DFT results

isolated neutral Na–Cl atom pair, lowest electronic state found, relative to the separate atoms / scalar-relativistic ωB97M-V (remark: not checked against measurements) / interatomic potential at 1.5 Å: 5.230 eV / interatomic potential at 1.6 Å: 2.042 eV / interatomic potential at 1.8 Å: -1.765 eV / interatomic potential at 2 Å: -3.470 eV